Calculated properties

* α-cristobalite SiO₂(101) at a surface chlorine coverage of 4.9 nm⁻², surface O atom (bonded to 2 Si; 2.9 Å below the surface's top heavy atom; one of 8 alike): r2SCAN on r2SCAN+rVV10 geometries Bader charge of O (ground state) -1.62 e, Bader charge of O (with the core hole, counting its charge) -0.90 e, range of the initial-state O 1s shifts over the like atoms (highest less lowest) 0.05 eV
* pristine monoclinic HfO₂(-111), surface O atom (bonded to 2 Hf, and to Hf of the adsorbate; level with the adsorbate-free surface's top heavy atom) beside the adsorbed product of the step Hf(NEtMe)4 → Hf(NEtMe)3* + NEtMe*, coverage 0.76 per nm²: r2SCAN on r2SCAN+rVV10 geometries (remark: the product may have lower forms) Bader charge of O (ground state) -1.26 e, Bader charge of O (with the core hole, counting its charge) -0.77 e
* alpha-Al₂O₃ (No. 167), substitutional Cl impurity at the O site paired with a substitutional Cl impurity at the O site, charge 0: r2SCAN (remark: leaves out electrons in basins with no nucleus) Bader charge of O (one atom 4.1 Å from the defect's centre) -1.70 e, Bader charge of O (one atom 5.0 Å from the defect's centre) -1.67 e